DFT results

Calculations on the reaction CoO(tmeda)* → Co(tmeda)* + O* on Co(0001) (tmeda: tetramethylethylenediamine) with r²SCAN+rVV10//rev-vdW-DF2 (remark: the same calculation in rev-vdW-DF2 missed its lab check; the top lies below the separated reactants or products) yield a reaction barrier measured from the adsorbed reactant of 0.16 eV.

With ωB97M(2)//PBE0-D3(BJ), we obtain for the gas-phase reaction GaCl2(NHEt) → GaHCl2 + HN=CHMe (remark: not checked against measurements) a H_TS − H_reactants at 298 K, single step of 164.4 kJ/mol.

With r²SCAN+rVV10, we obtain for MoCl₅ on a-SiO₂ with 2.1 OSiMe3 and 2.1 OH per nm² (coverage 0.69 per nm², intact) (remark: distant slab atoms move, so it may depend on the cell's size; one small patch, and a learned potential made the glass; the surface is metastable, as it has a lower form) a surface deformation energy of 0.34 eV, an E(adsorbate in adsorbed geometry) − E(relaxed free adsorbate) of 0.42 eV, an interaction energy (E_int) of the distorted fragments, adsorbate and surface of -1.64 eV, a nonlocal correlation contribution to the adsorption energy (dispersion) of -0.64 eV, a change in zero-point energy upon adsorption of 0.03 eV and a highest adsorbate harmonic frequency of 408 cm⁻¹.

Calculations on an O atom (bonded to 2 Ga and 1 Zn; 3.67 Å from the defect) at an O vacancy holding two H (charge +2; as one H on metal and a hydroxyl; the missing O was bonded to 2 Ga and 2 Zn; nearest metals Ga at 1.8 Å, Zn at 2.6 Å, Zn at 2.9 Å, Ga at 3.0 Å and Zn at 3.1 Å) in amorphous ternary oxide containing gallium and zinc in a mole ratio of 1 to 1 with r²SCAN (remark: such values missed their lab check; a learned potential made the glass) yield a ¹⁷O quadrupolar coupling constant C_Q of 5.39 MHz and an EFG asymmetry parameter η of 0.45.

With PBEsol, we obtain for a single Ni adatom on 1 ML pseudomorphic Ni/Ru(0001) (remark: the added element's arrangement is assumed) a nearest-neighbor Ni distance at the saddle point of the minimum-barrier hop of 2.21 Å, a height above the topmost atom of the clean surface at the saddle point of the lowest-barrier hop of 1.57 Å, a Bader partial charge at the lowest-barrier hop's transition state of 0.00 e and an adatom local spin magnetic moment, magnitude, by Hirshfeld analysis at the saddle of the minimum-barrier hop of 0.80 μB.

Calculations on beta-brass (CuZn) (space group Pm3̄m, #221) ((001) top surface, current in that plane and perpendicular to [100], single crystal with fully diffuse surfaces) with r²SCAN + a Boltzmann size-effect model (remark: not checked against measurements; its bulk resistivity comes from a calculation that missed its lab check) yield a resistivity of a 5 nm wide square wire at 295 K of 15.7 micro-ohm cm, a resistivity of a 10 nm wide square wire at 295 K of 9.96 micro-ohm cm and a resistivity of a 20 nm wide square wire at 295 K of 7.00 micro-ohm cm.

Calculations on Bi substituting for Ga (Bi(Ga)) in monoclinic GaAl₇N₈ (space group Cm, #8) (an ordered alloy) with r²SCAN with HSE06 band edges (remark: a charge may not be stable) yield a lowest charge state that is stable of -2 e.

Calculations on Li/Ga co-substituted wurtzite ZnO with cation-site fractions of 4.17% Li and 4.17% Ga (stress-free, one quasi-random Zn44Li2Ga2O48 cell) with HSE06 (remark: not checked against measurements) yield a k_t² of 7.3 %.

Calculations on H atoms randomly occupying interstitial sites in cubic Ir (space group Fm3̄m, #225) (12.0 per 100 lattice sites) with PBEsol yield a root-mean-square displacement of atoms from their ideal lattice positions of 0.04 Å, a largest principal strain against the perfect crystal at equal volume (in any cell, uncertain by up to 2 points) of 0.1 % and a mean number of iridium neighbours around an interstitial of 6.

With HSE06 (relaxed in HSE06), we obtain for the self-trapped-hole peroxide state (q = +2) in a-In-Ga-Zn-O with In:Ga:Zn = 1:1:2 (on atoms within a few Å of an O site at the top of the valence band, originally bonded to Zn at 1.88 Å, Zn at 1.90 Å, Zn at 1.91 Å) (remark: a learned potential made the glass; not checked against measurements, and a related check on crystals missed; one site in one model; includes a lasting rearrangement of the glass) a defect correlation energy U_eff of -0.05 eV.

With RPBE//rev-vdW-DF2, we obtain for breakdown of CH₃OH already adsorbed on molybdenum (321) into CH₃* and OH* a reaction barrier measured from the adsorbed reactant of 0.74 eV and a transition-state energy relative to the gas-phase reactant of 0.29 eV.

With RPBE-D3//r²SCAN+rVV10, we obtain for TaCl₅ on am-InGaZnO₄ with a surface OH concentration of 6.9×10¹⁴ cm⁻² (coverage 0.86 per nm², reacted: split into TaCl4 (on In and O) and Cl (on Ga), 1 Ta-Cl bond opened) (remark: not checked against measurements; one small patch, and a learned potential made the glass; the surface is metastable, as it has a lower form; other products may be lower) a reactive adsorption energy relative to the gas-phase molecule (negative = exothermic) of -2.58 eV.

With rev-vdW-DF2, we obtain for Sb substituting for one Nb atom at a depth of 1.2 Å in Si-terminated NbSi₂(101̄2) (Sb relaxes off the site) (remark: this method missed its lab check on pure metals) a formation energy of substitutional Sb at the Nb site relative to SbH₃(g) − 3/2 H₂(g) and Nb(s) of 0.28 eV.

Calculations on an isolated pair of neutral Mg and Au atoms (lowest electronic state found, classical scattering by the repulsive part of the potential, by centre-of-mass energy) with scalar-relativistic r²SCAN (remark: not checked against measurements) yield a momentum-transfer cross section at 100 eV of 3.93 Å², a momentum-transfer cross section at 300 eV of 2.38 Å², a momentum-transfer cross section at 1000 eV of 1.23 Å² and a momentum-transfer cross section at 3000 eV of 0.616 Å².

With r²SCAN+rVV10, we obtain for a free-standing (001) film of 5 cation layers cut from non-polar orthorhombic (Pbcn) Hf0.5Zr0.5O2 (indexed on a 5.0 × 5.7 × 5.2 Å cell, Hf and Zr in alternate planes, bare) (remark: not checked against measurements; the k-mesh can miss a band edge) an electron affinity from the bulk CBM, averaged over both surfaces of 2.39 eV.

Calculations on PF₃(ads) → PF₂(ads) + F(ads) on RhAl(110) with mixed Al/Rh termination with r²SCAN+rVV10//rev-vdW-DF2 (remark: not checked against measurements) yield a reaction energy for separately adsorbed reactants and products of -0.13 eV.